Calculated properties

## cubic V$_{12}$Mo$_{2}$SiGe [Fm$\bar{3}$]
DFT (LDA) results
remark: doubtful: it includes the strain energy of another functional's geometry
ΔE$_{mix}$ vs. Pm$\bar{3}$ V$_{6}$MoSi and Pm$\bar{3}$ V$_{6}$MoGe: -0.473 meV/atom